GW (G0W0@HSE06) predicts that KInCl3 (space group R3) (biaxially strained by +0.5% in the (0001) plane) has a computed band gap of 4.54 eV. HSE06 gives chalcopyrite BeSiP2 a computed band gap of 1.89 eV. HSE06 predicts that ordered Ta0.25Nb0.75VAl (space group Pmm2) (biaxially strained by +0.5% in the (001) plane) has a computed band gap of 0.00 eV. optPBE-vdW gives Mg4AsPN6 (space group Cm) a computed band gap of 2.93 eV. PBEsol predicts that BaSnTe2 (space group P4/mmm) has a computed band gap of 0.58 eV. SCAN gives LiScC (space group F-43m) a computed band gap of 1.23 eV. MS-B86bl gives AlB2N3 (space group Cm) (P = 16 GPa) a computed band gap of 2.92 eV. HSE06 predicts that TiMo3C2N2 (space group I4/mmm) has a computed band gap of 0.00 eV. HSE06 predicts that Ga3B4P7 (space group I-4m2) (P = 1.5 GPa) has a computed band gap of 1.08 eV. HISS predicts that ferroelectric LiTaO3 (space group R3c) has a computed band gap of 6.26 eV. Measurements on it find a band gap of 4.7 eV. r2SCAN gives CoAu3 (space group P4/mmm) (remark: not the ground state) a computed band gap of 0.00 eV. r2SCAN predicts that ordered Ba2Si0.5Ge0.5Te2Se2 (space group Pm) has a computed band gap of 1.26 eV. r2SCAN predicts that Sc2SeI4 (space group I4/mmm) has a computed band gap of 0.00 eV. HISS predicts that TaV3Si2C2 (space group P3m1) (on the lattice of TaV3Ga2C2) has a computed band gap of 0.00 eV. HSE03 predicts that KCuTe (space group P63/mmc) has a computed band gap of 1.47 eV. HSE06 gives Au4AgSn3 (space group Pmm2) a computed band gap of 0.00 eV.